crystal, system, theory, remark, result
water attack that cleaves the Ti–N bond of the oxidized titanium nitride surface model Ti(OH)3-NHTi(OH)3 in an aqueous medium, "microsolvated by 3 additional waters, hydrolysis in pure water", ωB97M-V/C-PCM//B3LYP-D4, "this method missed its lab check; includes the metal's uptake of water; the metal may hold too few waters; forms with a further bridge, which can be much lower, were left out", ΔG of the reactant complex vs. separated reactants (25 °C) -30.3 kJ/mol; free energy barrier to Ti–N bond breaking measured from the isolated reactants at 25 °C -22.5 kJ/mol; ΔG of the product complex vs. separated reactants (25 °C) -96.5 kJ/mol
reaction of H3O⁺(aq) with the In2O3 model cluster In(OH)2(H2O)-OIn(OH)2(H2O) that hydrolyzes the In–O bond, "with 3 extra water molecules treated explicitly, 1 mol L⁻¹ etchant, via hydrolysis", ωB97M-V/C-PCM//B3LYP-D4, "this method missed its lab check; includes the metal's uptake of water; the metal may hold too few waters; forms with a further bridge, which can be much lower, were left out", ΔG of the reactant complex vs. separated reactants (25 °C) -118.6 kJ/mol; free energy barrier to In–O bond breaking measured from the isolated reactants at 25 °C -77.9 kJ/mol; ΔG of the product complex vs. separated reactants (25 °C) -91.9 kJ/mol
the aqueous cleavage of the W-O bond of WO2(OH)-OWO2OH (a cluster model of WO3) by HF2⁻, "2 further explicit waters, etchant at 1 mol/L, a path on which the metal first binds the new group", LC-ωPBE-D3(BJ)/SMD//B3LYP-D4, "this method missed its lab check; includes the metal's uptake of water; the metal may hold too few waters; forms with a further bridge, which can be much lower, were left out", "ΔG of the reactant complex vs. separated reactants (25 °C) -44.8 kJ/mol; activation free energy from the separated reactants to the first transition state (W–F bond formation) at 25 °C -29.9 kJ/mol; free energy of intermediate 1 (bond not yet cleaved, new ligand other than water bound to the metal) at 25 °C with respect to the separated reactants -62.1 kJ/mol; Gibbs free energy of TS2 (W–F bond formation with H transfer) relative to the separated reactants at 25 °C -49.2 kJ/mol; free energy of intermediate 2, with the bond unbroken and a new non-aqua ligand on the metal centre, relative to the isolated reactants at 25 °C -93.4 kJ/mol; ΔG of the product complex vs. separated reactants (25 °C) -68.7 kJ/mol"
aqueous cleavage of the Si-Si bond of SiH3-SiH3 (a cluster model of silicon) by water, "extra explicit H2O: 2, medium: pure water, mechanism: direct with no adduct", LC-ωPBE-D3(BJ)/SMD//B3LYP-D4, this method missed its lab check, "ΔG of the reactant complex vs. separated reactants (25 °C) 21.7 kJ/mol; ΔG(TS) relative to separated reactants (Si–O formation, Si–Si scission, H transfer, 25 °C) 160.6 kJ/mol; ΔG of the product complex vs. separated reactants (25 °C) -45.0 kJ/mol"
Si-O bond breaking by aqueous N(CH3)4⁺ OH⁻ etchant in the Si(CH3)2(OH)-OSiH3 cluster model of low-k carbon-doped oxide, "1 M pre-complexed etchant, +3 explicit H2O, associative route", r²SCAN-D4/SMD//B3LYP-D4, this method missed its lab check, "ΔG of the reactant complex vs. separated reactants (25 °C) -11.6 kJ/mol; activation free energy from the separated reactants to the first transition state (Si–O bond formation) at 25 °C 52.2 kJ/mol; G(adduct intermediate) − G(separated reactants) at 25 °C 46.0 kJ/mol; G_rel(TS2) at 25 °C (Si–O bond rupture, isolated reactants = 0) 52.9 kJ/mol; ΔG of the product complex vs. separated reactants (25 °C) -15.2 kJ/mol"
splitting of Si(CH3)2(OH)–OSiH3 (a cluster mimicking low-k organosilica) at the Si–O bond by H2F3⁻ under aqueous conditions, "3 additional explicit H₂O, etchant at 1 mol L⁻¹, associative reaction path", PBE0-D3(BJ)/SMD//B3LYP-D4, this method missed its lab check, "ΔG of the reactant complex vs. separated reactants (25 °C) 18.5 kJ/mol; activation free energy from the separated reactants to the first transition state (Si–F bond formation) at 25 °C 78.0 kJ/mol; G(adduct intermediate) − G(separated reactants) at 25 °C 68.0 kJ/mol; ΔG‡ of the second TS (Si–O scission with H transfer, 25 °C) measured from the separated reactants 72.0 kJ/mol; ΔG of the product complex vs. separated reactants (25 °C) 15.1 kJ/mol"
joint attack of HF and H3O⁺ on SiF3-OSn(OH)3 (a cluster representing tin silicate) that breaks the Si–O bond in water, "1 M pre-complexed etchant, +3 explicit H2O, associative route", LC-ωPBE-D3(BJ)/SMD//B3LYP-D4, "this method missed its lab check; includes the metal's uptake of water; the metal may hold too few waters; forms with a further bridge, which can be much lower, were left out", "ΔG of the reactant complex vs. separated reactants (25 °C) -58.9 kJ/mol; first transition-state free energy with respect to infinitely separated reactants (silicon–fluorine bond formation and hydrogen transfer, 25 °C) -35.6 kJ/mol; relative Gibbs energy of intermediate 1 (adduct, 25 °C, separated reactants = 0) -60.2 kJ/mol; free energy of the hydrogen-transfer transition state TS2 with respect to the isolated reactants at 25 °C -37.6 kJ/mol; ΔG(IM2) relative to isolated reactants (adduct, T = 25 °C) -49.7 kJ/mol; ΔG(TS3, Si–O formation) vs. separated reactants at 25 °C -38.2 kJ/mol"
"reaction of SiH(OH)2-SiH3 with H2O2/HF in water (Si-Si bond oxidation, silicon cluster model)", "multi-step oxidation pathway, 3 extra explicit waters, 1 mol L⁻¹ pre-associated etchant", PBE0-D3(BJ)/SMD//B3LYP-D4, this method missed its lab check, "ΔG of the reactant complex vs. separated reactants (25 °C) 9.8 kJ/mol; G(adduct intermediate) − G(separated reactants) at 25 °C 58.3 kJ/mol; Gibbs free energy of TS2 (Si–O bond formation, Si–Si and O–O bond cleavage, 2 H transfers) relative to the separated reactants at 25 °C 73.5 kJ/mol; ΔG of the product complex vs. separated reactants (25 °C) -521.9 kJ/mol"
reaction of H3O⁺(aq) with the GeO model cluster Ge(OH)-OGeOH that hydrolyzes the Ge–O bond, "3 additional explicit H₂O, etchant at 1 mol L⁻¹, associative reaction path", ωB97M-V/SMD//B3LYP-D4, this method missed its lab check, "ΔG of the reactant complex vs. separated reactants (25 °C) 24.1 kJ/mol; activation free energy from the separated reactants to the first transition state (Ge–O bond formation) at 25 °C 29.4 kJ/mol; relative Gibbs energy of intermediate 1 (adduct, 25 °C, separated reactants = 0) 0.0 kJ/mol; free energy of the hydrogen-transfer transition state TS2 with respect to the isolated reactants at 25 °C 5.7 kJ/mol; ΔG(IM2) relative to isolated reactants (adduct, T = 25 °C) -10.3 kJ/mol; G_rel of the 3rd intermediate (adduct, T = 25 °C, zero at isolated reactants) 12.2 kJ/mol"
H3PO4-aided aqueous reaction of water with the SiCN model cluster Si(NH2)3-NHSi(CH3)3 that breaks the Si–N bond, "3 additional explicit H₂O, etchant at 1 mol L⁻¹, associative reaction path", ωB97M-V/SMD//B3LYP-D4, this method missed its lab check, "ΔG of the reactant complex vs. separated reactants (25 °C) -21.0 kJ/mol; activation free energy from the separated reactants to the first transition state (Si–O bond formation) at 25 °C 2.4 kJ/mol; G_rel of the 2nd TS (2 H transfers, T = 25 °C, zero at isolated reactants) -2.8 kJ/mol; ΔG(IM2) relative to isolated reactants (adduct, T = 25 °C) -53.9 kJ/mol"
"Zn-O bond cleavage in Zn(OH)(H2O)2-OZn(OH)(H2O)2 (a cluster model for In, Ga, Zn or Sn oxides such as IGZO or ITO) by aqueous HBr", "route starting with metal binding of the new group, in 1 M pre-associated etchant with 3 extra explicit solvent waters", ωB97M-V/C-PCM//B3LYP-D4, "this method missed its lab check; includes the metal's uptake of water; the metal may hold too few waters; forms with a further bridge, which can be much lower, were left out", "ΔG of the reactant complex vs. separated reactants (25 °C) -86.1 kJ/mol; activation free energy from the separated reactants to the first transition state (Zn–Br bond formation) at 25 °C -79.1 kJ/mol; Gibbs free energy of the intermediate (bond intact, new non-water ligand on the metal) relative to the separated reactants at 25 °C -114.0 kJ/mol"
Si-O bond cleavage of Si(OH)3-OB(OH)2 (borosilicate glass cluster) by two HF in aqueous solution, "1 M pre-complexed etchant, +3 explicit H2O, associative route", LC-ωPBE-D3(BJ)/SMD//B3LYP-D4, this method missed its lab check, "ΔG of the reactant complex vs. separated reactants (25 °C) 25.6 kJ/mol; Gibbs free energy of the first transition state (Si-F bond formation and 3 H transfers) relative to the separated reactants at 25 °C 59.4 kJ/mol; relative Gibbs energy of intermediate 1 (adduct, 25 °C, separated reactants = 0) 39.0 kJ/mol; ΔG(IM2) relative to isolated reactants (adduct, T = 25 °C) 35.4 kJ/mol; Gibbs energy ΔG of the Si–O bond-breaking transition state TS3 at 25 °C referenced to infinitely separated reactants 47.7 kJ/mol; ΔG of the product complex vs. separated reactants (25 °C) 13.7 kJ/mol"